Calculated properties

Calculations on Pb substituting for Ti in NiAs-type TiSe in P63/mmc (1 in 18) with TM (remark: doubtful: it includes the strain energy of another functional's geometry) yield a substitution energy of 4.13 eV.